Calculated properties

the reaction Al(Me-amd)(CH3)* → Al(CH3)* + Me-amd* on Ru(0001) (Me-amd: N,N'-dimethylacetamidinate) was studied in harmonic transition-state theory on r2SCAN+rVV10//rev-vdW-DF2 (remark: the same calculation in rev-vdW-DF2 missed its lab check on barriers), where its log10 k$_{fwd}$ (s⁻¹) at 200 °C equals 8.8, its log10 k$_{fwd}$ (s⁻¹) at 300 °C equals 9.7, its log10 k$_{fwd}$ (s⁻¹) at 400 °C equals 10.3 and its log10 k$_b$ (s⁻¹ per site, unit coverages) at 300 °C equals 8.6. A Ga atom (bonded to 4 O; 3.60 Å from the defect) at interstitial H (charge -1; as H on metal; nearest metals Zn at 1.6 Å, In at 2.2 Å, Ga at 2.2 Å, Ga at 3.3 Å and Zn at 3.6 Å) in amorphous 1:2:1 indium-gallium-zinc oxide was studied in r2SCAN (remark: not checked against measurements; a learned potential made the glass; usually not the lowest form at this charge; includes a lasting rearrangement of the glass; without the cell's charged background, about 0.2 eV higher per unit of positive charge; with the core hole its sign may differ), where its ΔE$_B$(Ga 1s, initial state) with respect to the pristine-film Ga average equals 0.31 eV and its defect-induced initial-state shift in the Ga 1s binding energy of the same atom equals 0.27 eV.